1. Hf2FePtSb2 [I-42d, no. 122], +2.4% biaxial strain in (001), no Poisson relaxation: r2SCAN+rVV10 (remark: doubtful) electron effective mass 2.79 m_e
2. Fe3Co2Ni7 [C2, no. 5], (001) biaxial strain, ε = +1%: MEAM (force field) energy difference ΔE with respect to the unstrained lattice 2.535 meV atom⁻¹, avg. in-plane stress (+ = tension) 3.518 GPa
3. TiCo4Si3 [I4/mmm, no. 139], at p = 9 GPa: DFT (PBEsol) total magnetic moment per atom 0.19 Bohr magnetons per atom
4. Au8In [I4/mmm, no. 139], under uniaxial strain of -2.25% in the [110] direction: r2SCAN meta-GGA electronic density of states near the Fermi level (within about 0.2 eV) 0.300 states/eV per atom, energy difference ΔE with respect to the unstrained lattice 0.736 meV atom⁻¹, σ_uniaxial (tensile > 0) -0.553 GPa
5. In2AlN2P [P3m1]: r2SCAN meta-GGA formation enthalpy -0.36 eV per atom
6. Hf3Pt [Pm-3n, no. 223]: sX-LDA volume 18.3 Å^3/atom
7. Ag2Ni5 [I4/mmm, no. 139]: PET-OMat-S (machine-learned potential) bulk elastic modulus 151 GPa
8. MgIn2ZnSn2 [Ibam, no. 72]: PET-OMat-S (machine-learned potential) (remark: without LO-TO splitting) highest-frequency Γ mode without LO–TO splitting 217 cm⁻¹
9. Hf2GaC [R3m]: HSE06 hybrid DFT θD^el 403.3 K
10. InNi8CuSn2 [P3m1]: MACE-MPA-0 (machine-learned potential) lowest zone-centre optic mode frequency (negative when imaginary) 45.43 cm⁻¹
11. YVNi4 [F-43m, no. 216]: DFT-LDA (remark: not the ground state) electronic density of states near the Fermi level (within about 0.2 eV) 1.599 states/eV per atom, spin polarization near the Fermi level 54.35 %, maximum local spin moment 1.826 Bohr magnetons
12. L11 silver antimony telluride: AM05 bulk elastic modulus 63 GPa; vs measured: AgSbTe2 (Fm-3m): bulk modulus = 45 GPa